Simulation summary

When the band of the symmetric N-H stretch of NH2 bonded to Hf and Si (one mode per cell) at the reacting site after the step N-H* + Hf(NMe2)4 → N-Hf(NMe2)3* + HNMe2 on (0001) surface of β-Si3N4 bearing 6.0 NH2 and 6.0 NH per square nanometer (lateral cell size 1.5 nm²) is calculated with rev-vdW-DF2 (remark: such values missed their lab check in r2SCAN+rVV10; the product may have lower forms), the harm. freq. is 3338 cm^-1.